Compound; System; Method; Remark; Result
wurtzite AlN with Ca on 4.17% of the cation sites and Si on 4.17% of the cation sites; stress-free, one quasi-random Al44Ca2Si2N48 cell, lowest unconstrained path found for polarization reversal in 48 formula units; HSE06 on r2SCAN+rVV10 geometries; not checked against measurements; switching barrier 85.3 meV per formula unit
GaN (wurtzite), La content 8.33% of cation sites; (0001) film at +3% biaxial strain, one quasi-random Ga44La4N48 cell, lowest unconstrained path found for polarization reversal in 48 formula units; LDA; not checked against measurements; switching barrier 76.8 meV per formula unit
vacancy-compensated Mg-doped Pca2₁ HfO2, Mg on 3.12% of cation sites and vacancies on 1.56% of O sites; (111) film at +2% biaxial strain, one quasi-random Hf31MgO63 cell, uniform polarization reversal through the tetragonal structure; LDA; "not checked against measurements; the tetragonal structure is distorted"; "switching barrier 47.1 meV per formula unit; energy of the reversed state relative to the start, with the dopants left in place 6.0 meV per formula unit; spontaneous polarization (half the charge switched along c) 48.0 μC/cm²"
AlN (wurtzite), Ga content 66.7% of cation sites; stress-free, one quasi-random Ga32Al16N48 cell, lowest unconstrained path found for polarization reversal in 48 formula units; HSE06 on r2SCAN+rVV10 geometries; not checked against measurements; switching barrier 104.9 meV per formula unit
vacancy-compensated Er-doped Pca2₁ HfO2, Er on 6.25% of cation sites and vacancies on 1.56% of O sites; stress-free, one quasi-random Hf30Er2O63 cell, uniform polarization reversal through the tetragonal structure; r2SCAN+rVV10; "not checked against measurements; the tetragonal structure is distorted"; "switching barrier 66.6 meV per formula unit; energy of the reversed state relative to the start, with the dopants left in place 15.8 meV per formula unit; spontaneous polarization (half the charge switched along c) 49.5 μC/cm²"
polar orthorhombic (Pca21) Hf0.5Zr0.5O2 with Ti on 6.25% of the cation sites; (001) film at +1% biaxial strain, one quasi-random Hf15Zr15Ti2O64 cell, uniform polarization reversal with the polar and spacer layers swapping roles; r²SCAN; not checked against measurements; "switching barrier 21.0 meV per formula unit; energy of the reversed state relative to the start, with the dopants left in place -0.1 meV per formula unit; spontaneous polarization (half the charge switched along c) 44.6 μC/cm²"
Al0.67Sc0.33N (wurtzite), La content 16.7% of cation sites; (0001) film at +1% biaxial strain, one quasi-random Al24Sc16La8N48 cell, lowest unconstrained path found for polarization reversal in 48 formula units; r²SCAN; not checked against measurements; switching barrier 26.0 meV per formula unit
Ce-doped polar orthorhombic Hf0.5Zr0.5O2 (Pca2₁) with Ce on 3.12% of cation sites; stress-free, one quasi-random Zr16Hf15CeO64 cell, uniform polarization reversal with the polar and spacer layers swapping roles; PBEsol; "not checked against measurements; another path to the same state is lower"; switching barrier 92.7 meV per formula unit